- Si3Ge3N8 (C2): r2SCAN+rVV10 (remark: doubtful: it includes the strain energy of another functional's geometry) mixing enthalpy with respect to I-43d Ge₃N₄ and I-43d Si₃N₄ 2.262 meV/atom
- SiGe5N8 (I-4): GGA-PBE (remark: doubtful: it includes the strain energy of another functional's geometry) mixing enthalpy with respect to I-43d Ge₃N₄ and I-43d Si₃N₄ 4.055 meV/atom